Calculated properties

At the r2SCAN+rVV10 level, a film of Pt(001) on Sr-terminated orthorhombic perovskite-structured SrZrO₃(101) (remark: this method failed a lab check: a work of adhesion's change between two substrates) shows an interface separation energy of 1.54 J/m2, a work of adhesion (lesser of the work of separation and twice the metal surface energy) of 1.54 J/m2 and a Young's contact angle of 113 °.
According to r2SCAN+rVV10, YP(100) [Fm3̄m] on CdS(110) [F4̄3m] (remark: this method failed a lab check: work of separation) has a work of separation per unit area of 1.02 J/m2.
At the r2SCAN+rVV10 level, BN(0001) [P6₃/mmc] on BaMg₂Bi₂(0001) [P3̄m1] shows a work of separation per unit area of 0.330 J/m2, a minimum interfacial distance of 2.89 Å and an interfacial dipole of -0.961 eV.
At the r2SCAN+rVV10 level, Ir(111) [Fm3̄m] on PdGa(111) [P2₁3] shows a work of separation per unit area of 3.36 J/m2, a minimum interfacial distance of 2.60 Å and an interfacial contact potential of 0.864 eV.
At the r2SCAN+rVV10 level, CsO(011) [Immm] on InGaAs₂(112) [P4̄m2] [zincblende (110)] shows a work of separation per unit area of 0.264 J/m2, a minimum interfacial distance of 3.59 Å and an interfacial dipole of -2.25 eV.
According to r2SCAN+rVV10, CaSnO₃(001) [Pnma] on BaSnO₃(110) [Pm3̄m] has a work of separation per unit area of 3.12 J/m2, a minimum interfacial distance of 2.04 Å and an interfacial dipole of -0.0253 eV.
At the r2SCAN+rVV10 level, Te₂SO₇(010) [Pmn2₁] on CdTe(100) [F4̄3m] shows a work of separation per unit area of 0.186 J/m2, a minimum interfacial distance of 2.74 Å and an interfacial dipole of -0.417 eV.
According to r2SCAN+rVV10, BaCl₂(100) [Pnma] on CdTe(100) [F4̄3m] has a work of separation per unit area of 0.491 J/m2, a minimum interfacial distance of 2.81 Å and an interfacial dipole of 0.0571 eV.